Calculated properties

r2SCAN with HSE06's shift predicts that amorphous InZnOx (In:Zn = 90:10) (remark: a learned potential made the glass) has a refractive index at 633 nm of 2.132.